Calculations on In₂Rb₂S₃Se (#6) with vdW-DF-cx (remark: doubtful: it includes the strain energy of another functional's geometry) yield an E_mix (ref. RbInS₂ and RbInSe₂, both R3̄m) of 6.703 meV atom⁻¹.